Calculated properties

ωB97M-V//r²SCAN+rVV10 with a CCSD(T) cluster correction gives the reaction GeH4(g) + Cl* → GeH3* + HCl(g) (exchange with a surface group; the two bonds swap partners) at a surface Si atom that is rebonded to a step on stepped Si(001)-2x1:Cl surface, SB steps, rebonded edge structure (4.73 nm² cell) (remark: not checked against measurements) an adsorption energy of the reactant before it reacts (negative values mean binding) of -0.31 eV, a reaction energy from separated reactants to separated products of 0.38 eV, an energy change from separated reactants to products still adsorbed on the surface of 0.32 eV and an E_des of the gaseous product of 0.06 eV.
rev-vdW-DF2//r²SCAN+rVV10 gives the etch step (*O)Si(OH)3 + HF(g) → *OH + SiF(OH)3(g) (HF breaking the last Si-O back bond; once the site has reacted with 2 H2O) on OH-functionalized amorphous SiO₂ at 4.1 OH/nm² (at the Si that starts bonded to O at 1.61, O at 1.61, O at 1.63 and O at 1.65 Å, whose 1.63 Å bond breaks, 1.45 nm² cell) (remark: not checked against measurements; one patch of a glass that a learned potential made; one site of one small amorphous model; the surface is metastable, as it has a lower form) a ΔE_ads prior to reaction (< 0 when bound) of -0.68 eV, a reaction energy from separated reactants to separated products of 0.24 eV, a relative energy of the adsorbed product state (separated reactants = 0) of -0.74 eV and a desorption energy of the gas-phase product of 0.98 eV.
HSE06-D3(BJ)//r²SCAN+rVV10 gives the reaction Si-H* + Si2Cl6 → Si-Si(SiCl3)Cl2* + HCl (ligand exchange on a hydrogen-ended surface; SiCl3 = trichlorosilyl) on 4H-SiC(0001), with one H on each top Si atom (0.98 nm² cell) (remark: not checked against measurements; on the hexagonally stacked one of this polytype's two terraces) a ΔE_ads of the pre-reaction complex (negative when bound) of -0.60 eV, a reaction energy from separated reactants to separated products of 0.73 eV, a relative energy of the adsorbed product state before desorption (separated reactants = 0) of 0.48 eV and a desorption energy E_des of the gaseous product of 0.24 eV.
r²SCAN+rVV10 predicts that the reaction SiH3CH3(g) → SiH2CH3* + H* (dissociative adsorption; SiH2CH3 goes to the Si atom and H to the Ge atom) at the two atoms of one dimer (bare Si and bare Ge) on clean 2×1 surface of pseudomorphic Si₀.₅Ge₀.₅(001) with the Si in-plane lattice parameter (in-plane strain −2.0%) (2.36 nm² cell) (remark: not checked against measurements; one random arrangement of the alloy) has an adsorption energy of the reactant before it reacts (negative values mean binding) of -0.50 eV and an E(product) − E(separated reactants) of -1.96 eV.
rev-vdW-DF2//r²SCAN+rVV10 gives the reaction BH3(g) → BH2* + H* (dissociative adsorption) at two bonded surface atoms (bare Ge and bare Ge) on otherwise H-covered Ge(110) (1.36 nm² cell) (remark: not checked against measurements) an adsorption energy of the reactant before it reacts (negative values mean binding) of -0.88 eV and an E(product) − E(separated reactants) of -1.03 eV.
RPBE//r²SCAN+rVV10 gives the reaction NH3(g) → NH2* + H* (dissociative adsorption; NH2 goes to the Al atom and H to the N atom) at two bonded surface atoms (bare Al and bare N) on clean AlN(11-20) (1.07 nm² cell) (remark: not checked against measurements) an adsorption energy of the reactant before it reacts (negative values mean binding) of -1.36 eV and an E(product) − E(separated reactants) of -1.02 eV.
RPBE//r²SCAN+rVV10 predicts that the reaction N-H* + SiH2I2 → N-SiHI2* + H2 (first ligand exchange) on (0001)-oriented beta-Si₃N₄ with surface concentrations of 6.0 NH₂/nm2 and 6.0 NH/nm2 (1.50 nm² cell) (remark: not checked against measurements) has a ΔE_ads of the pre-reaction complex (negative when bound) of 0.28 eV, a reaction energy from separated reactants to separated products of -0.26 eV, a relative energy of the adsorbed product state before desorption (separated reactants = 0) of -0.23 eV and a desorption energy E_des of the gaseous product of -0.03 eV.
ωB97M-V//r²SCAN+rVV10 predicts that the reaction NH3(g) → NH2* + H* (dissociative adsorption; NH2 goes to the Ga atom and H to the N atom) at two top atoms that surface each other across a trough (bare Ga and bare N) on bare GaN(101̄0) surface (1.32 nm² cell) (remark: not checked against measurements) has an adsorption energy of the reactant before it reacts (negative values mean binding) of -1.62 eV and an E(product) − E(separated reactants) of -1.71 eV.
ωB97M-V//r²SCAN+rVV10 gives the etch step CHF3(g) → CHF2 (on 1 O and 1 Ti) + F (on 1 Ti) (CHF3 breaking its C-F bond) on pristine anatase TiO₂(101) (1.16 nm² cell) (remark: not checked against measurements) a ΔE_ads before reaction (negative if bound) of -0.51 eV and an energy of the product relative to the separated reactants of -1.30 eV.
HSE06-D3(BJ)//r²SCAN+rVV10 gives the etch step *Hf + *OH + HBr(g) → *Hf-Br + H2O(g) (HBr turning OH into H2O; once the site has reacted with 1 HBr) on bare m-HfO₂(1̄11) surface (1.31 nm² cell) (remark: not checked against measurements) a ΔE_ads before reaction (negative if bound) of -0.54 eV and a reaction energy with products still adsorbed, relative to the separated reactants of -0.99 eV.
r²SCAN+rVV10 predicts that the ligand transfer O* + SOCl2 → O-SOCl* + Cl*, which hands Cl to a top Zr atom (originally bonded to 6 O) on bare m-ZrO₂(1̄11) surface (1.33 nm² cell) (remark: not checked against measurements) has a ΔE_ads before reaction (negative if bound) of -1.23 eV.